compound; space group; case; theory; remark; average electron effective mass [m_e]
WMo2S3Te3; Cm; -; HSE06+D3(BJ); doubtful; 0.51
Pb2SrCaTe4; P2/m; -; TM; -; 0.22
ordered Mo₀.₅W₀.₅O₃; P-1; -; vdW-DF-C09; doubtful; 0.68
H3OBr; R3m; sheet, 2 layers; r2SCAN+D3(BJ); -; 0.47
BaSr₂Zn₃O₆; C2; -; r²SCAN; -; 0.38
CdAt₂; C2/m; -; r2SCAN+rVV10; -; 0.14
Rb₂Tl₃AgO₂S; Pmm2; -; MS0; doubtful: the gap is so narrow that the bands may be inverted; 0.56
KSnH; Ama2; -; PBEsol; -; 0.42
LiLuSeS; P1; -; PBEsol; doubtful; 0.39
Mg₂Ga₂S₅; P-3m1; free-standing 2D crystal, N = 2 layers; TASK; -; 0.24
Y₃Sc₂InN₆; Cmmm; -; r2SCAN+D3(BJ)-ATM; -; 0.30
Ga₃Al₂N₂P₃; Cm; -; HISS; -; 0.34